Computed values

[DFT (PBEsol)] CsRb₂ReO₄ in I-4, no. 82 (remark: without LO-TO splitting): top optical phonon = 846 cm⁻¹